First-principles data

HSE06 predicts that tetragonal Ac2CuO4 (actinium copper oxide) in I4/mmm has a total magnetic moment per atom of 0.00 μB/atom.